{"formula": "ordered Mg0.75Zn0.25S", "sg": "P-43m, #215", "xc": "HSE06 hybrid DFT", "remark": "doubtful: it includes the strain energy of another functional's geometry", "energy relative to the composition-weighted average of ZnS and MgS in their F-43m forms [meV/atom]": 7.103}